At the DFT-HSE06 level, ZrMnZnCu3 (space group R3m) (remark: doubtful: it includes the strain energy of another functional's geometry) shows a mixing enthalpy with respect to F-43m ZrMnZn4 and F-43m ZrMnCu4 of -55.01 meV/atom.